First-principles data

tantalum ruthenium silicide TaRu5Si4 in P4/mmm, +1.5% biaxial strain in the (110) plane by GGA-PBEsol (remark: doubtful) → strain energy E_s 7.258 meV/atom
Ta4ZrNbW2Co4 in Amm2, -0.75% biaxial strain in the (001) plane by r²SCAN → lowest zone-center optical phonon frequency (negative if imaginary) 83.45 cm^-1
Al4PAs2Sb in P-42m by r²SCAN → K_0 73 GPa
F in Cmce by r2SCAN+D3(BJ) → calculated minimum direct band gap 3.935 eV